First-principles data

Within RPA@PBEsol//r2SCAN+rVV10, AlMe3 adsorbed on bare α-quartz SiO2(0001), closed by siloxane bridges (molecularly adsorbed at 0.70 per nm²) (remark: not checked against measurements; counts from the monomer, though the vapour can be largely dimers) is found to have an adsorption energy, negative when adsorption is favourable of -0.37 eV.
A hydroxyl's O at interstitial H (charge +1) in a-InGaZnO$_4$ cooled at a rate of 3 × 10¹² K/s was studied in r2SCAN ΔSCF (remark: a learned potential made the glass; some sites include a lasting rearrangement of the glass), where its O 1s XPS BE shift variability between sites (1 SD, n = 26) equals 0.28 eV.